compound; symmetry; case; measured; functional; remark; result
Ga2Al2Te5Se; Cm, No. 8; -; -; r2SCAN+D4; doubtful: it includes the strain energy of another functional's geometry; energy relative to the composition-weighted average of GaAlSe3 and GaAlTe3 in their Cmc21 forms 13.25 meV per atom
ZrTiTa4Mo6; C2/m, No. 12; -; -; EAM (force field); -; average volume per atom 17 Å³ per atom
aluminum phosphide; P42/mnm, No. 136; +1.5% (100) biaxial strain, out-of-plane dimension fixed; unstrained AlP (phase not stated): band gap = 2.45 eV (approximate); rSCAN; -; calculated band gap 2.1 eV
Sr2Sc3InO8; Cm; +2.25% biaxial strain in the (100) plane; -; DFT-PBEsol; -; "strain energy per atom 10.07 meV per atom; average in-plane normal stress (+ tensile, − compressive) 5.536 GPa"
Mg3Zn4S7; R3m, No. 160; -; -; DFT (r2SCAN); -; electron effective mass 0.23 mₑ
LaPdBi2; P4/nmm, No. 129; -; -; DFT-PBEsol; -; frequency of the lowest Γ-point optical mode (negative values denote imaginary frequencies) 18.98 cm^-1
ZrRhAs; F-43m, No. 216; -; -; PET-OMat-S (machine-learned potential); -; average volume per atom 19 Å³ per atom
Ga3NAs2; Imm2, No. 44; -; -; HISS; doubtful; calculated minimum vertical band gap 0.585 eV
Cu3ZnO4; P-43m, No. 215; -; -; MACE-MPA-0 (machine-learned potential); -; average volume per atom 12 Å³ per atom
Ba2AuP; R3m, No. 160; -; -; MS2; doubtful: it includes the strain energy of another functional's geometry; formation energy per atom -0.8 eV/atom
NbNiGe; I4/mmm; -; -; DFT-PBEsol; -; average volume per atom 14 Å³ per atom
RuNi5Sn2; I4/mmm, No. 139; -; -; DFT-PBEsol; -; "polycrystalline transverse sound velocity 2.755 km s⁻¹; Debye temperature (elastic) 391.1 K"